* monoclinic zirconium oxide ZrO₂ (C2/m, monoclinic), (0 1 0) slab, 7.4 Å thick film: rigid-ion Morse (force field) specific surface energy 2.40 J m⁻² [lab value: ZrO2 (amorphous): mean surface energy = 0.5 J/m² (surface in air, drop solution calorimetry)]